Simulation summary

## a-Ga-Zn-O (cation ratio Ga:Zn = 5:1), O atom (bonded to 2 Ga and 1 Zn; 3.57 Å from the defect) at interstitial H (charge -1; as H on metal; nearest metals Ga at 1.7 Å, Zn at 1.7 Å, Ga at 3.0 Å, Ga at 3.1 Å and Ga at 3.2 Å)
LAK on r²SCAN geometries results
remark: such values missed their lab check; a learned potential made the glass; usually not the lowest form at this charge; includes a lasting rearrangement of the glass
quadrupole coupling C_Q of ¹⁷O: 4.17 MHz

## amorphous In-Zn oxide (In:Zn = 5:1), O atom (neighbours In at 2.08 Å (which has 6 O), In at 2.09 Å (5 O), In at 2.17 Å (5 O); 2.35 Å from the defect) at interstitial H (charge -1; as H on metal; nearest metals Zn at 1.7 Å, In at 1.9 Å, In at 2.3 Å, In at 3.1 Å and In at 3.4 Å)
HSE06 on r²SCAN geometries results
remark: such values missed their lab check; a learned potential made the glass; usually not the lowest form at this charge; the sign means little, as η is near 1
quadrupole coupling C_Q of ¹⁷O: 2.83 MHz
field-gradient asymmetry η: 0.97

## amorphous indium gallium zinc oxide with an atomic ratio of In:Ga:Zn = 1:4:1, O atom (bonded to 1 In, 1 Ga and 1 Zn; 2.68 Å from the defect) at an O vacancy holding one H (charge +1; as H on metal; the missing O was bonded to 1 In, 1 Ga and 2 Zn; nearest metals Zn at 1.9 Å, Zn at 1.9 Å, In at 2.2 Å, Ga at 2.5 Å and Ga at 3.6 Å)
HSE06 on r²SCAN geometries results
remark: such values missed their lab check; a learned potential made the glass
quadrupole coupling C_Q of ¹⁷O: 4.44 MHz

## amorphous In-Ga oxide (In:Ga = 1:5), O atom (bonded to 3 Ga at 1.84 to 1.88 Å) (the higher in coupling of 2 such), defect-free, quenched sample 6
r²SCAN results
remark: such values missed their lab check; a learned potential made the glass
quadrupole coupling C_Q of ¹⁷O: 6.17 MHz
field-gradient asymmetry η: 0.45

## amorphous Ga-Zn oxide (Ga:Zn = 1:2), O atom (bonded to 2 Ga and 1 Zn at 1.85 to 2.01 Å), defect-free, quenched sample 4
r²SCAN results
remark: such values missed their lab check; a learned potential made the glass
quadrupole coupling C_Q of ¹⁷O: 4.22 MHz
field-gradient asymmetry η: 0.35

## a-Ga-Zn-O (cation ratio Ga:Zn = 2:1), O atom (bonded to 2 Ga and 1 Zn at 1.87 to 2.02 Å) (the higher in coupling of 2 such), sample 8, generated by quenching, no defect introduced
r²SCAN results
remark: such values missed their lab check; a learned potential made the glass
quadrupole coupling C_Q of ¹⁷O: 6.23 MHz
field-gradient asymmetry η: 0.83

## Ga₂O₃ (amorphous), O atom (bonded to 3 Ga; 2.91 Å from the defect) at interstitial H (charge +1; as a hydroxyl; nearest metals Ga at 2.4 Å, Ga at 2.5 Å, Ga at 3.0 Å, Ga at 3.1 Å and Ga at 3.2 Å)
r²SCAN results
remark: such values missed their lab check; a learned potential made the glass
quadrupole coupling C_Q of ¹⁷O: 5.84 MHz
field-gradient asymmetry η: 0.24

## a-In-Zn-O (cation ratio In:Zn = 2:1), O atom (bonded to 4 In at 2.10 to 2.19 Å), sample 7, generated by quenching, no defect introduced
r²SCAN results
remark: such values missed their lab check; a learned potential made the glass
quadrupole coupling C_Q of ¹⁷O: 1.60 MHz
field-gradient asymmetry η: 0.81

## amorphous indium gallium zinc oxide with an atomic ratio of In:Ga:Zn = 2:3:1, O atom (bonded to 1 In and 2 Ga; 2.30 Å from the defect) at interstitial H (charge +1; as a hydroxyl; nearest metals Ga at 2.4 Å, In at 2.5 Å, Ga at 2.5 Å, Ga at 2.8 Å and Ga at 3.0 Å)
LAK on r²SCAN geometries results
remark: such values missed their lab check; a learned potential made the glass; includes a lasting rearrangement of the glass
quadrupole coupling C_Q of ¹⁷O: 5.13 MHz

## amorphous indium gallium zinc oxide with an atomic ratio of In:Ga:Zn = 1:1:2, O atom (bonded to 2 Ga and 1 Zn; 2.91 Å from the defect) at interstitial H (charge -1; as a hydroxyl; nearest metals Zn at 2.4 Å, Zn at 2.5 Å, Zn at 2.5 Å, Ga at 2.5 Å and Zn at 2.9 Å)
r²SCAN results
remark: such values missed their lab check; a learned potential made the glass; it may ionize in a larger cell; metals trap two of the electrons, and in HSE06 such forms are almost never as stable as charge +1
quadrupole coupling C_Q of ¹⁷O: 5.43 MHz
field-gradient asymmetry η: 0.60

## a-In-Zn-O (cation ratio In:Zn = 1:5), O atom (neighbours Zn at 1.93 Å (which has 4 O), Zn at 1.97 Å (4 O), Zn at 2.03 Å (4 O), In at 2.14 Å (5 O); 2.63 Å from the defect) at interstitial H (charge -1; as H on metal; nearest metals In at 1.8 Å, Zn at 1.8 Å, Zn at 2.8 Å, Zn at 2.9 Å and Zn at 3.0 Å)
r²SCAN results
remark: such values missed their lab check; a learned potential made the glass; usually not the lowest form at this charge; the sign means little, as η is near 1
quadrupole coupling C_Q of ¹⁷O: -1.43 MHz
field-gradient asymmetry η: 0.96

## amorphous In-Ga oxide (In:Ga = 3:1), O atom (bonded to 3 In; 3.61 Å from the defect) at an O vacancy (charge 0; the missing O was bonded to 3 In and 1 Ga; nearest metals In at 1.8 Å, In at 2.0 Å, Ga at 2.1 Å, In at 2.7 Å and Ga at 3.7 Å)
HSE06 on r²SCAN geometries results
remark: such values missed their lab check; a learned potential made the glass; it may ionize in a larger cell; the sign means little, as η is near 1
quadrupole coupling C_Q of ¹⁷O: -2.82 MHz